crystal & space group & method & energy above this crystal of the lowest-lying other polymorph found in a search (ML potential only, both structures optimized) [meV per atom] \\
\hline
monoclinic CuTmLi$_4$O$_4$ & C2/m & a learned potential & -37 \\